Simulation summary

ZrGeO4 (I41/a) was studied in PBE, where its shear modulus of a randomly oriented polycrystal equals 83.6 GPa, its isotropic Young's modulus equals 220 GPa, its ν_iso equals 0.318, its C11 equals 380 GPa, its C12 equals 161 GPa and its C13 equals 123 GPa.

Within revPBE+D3, MnP-type iridium monosilicide (#62) is found to have a magnetic moment of 0.00 Bohr magnetons per atom.

TlSe-type thallium indium diselenide was studied in r2SCAN+rVV10, where its B_0 equals 32 GPa.

CaFe₄Sb₁₂ skutterudite was studied in vdW-DF2, where its cell volume per atom equals 25.9 Å^3/atom.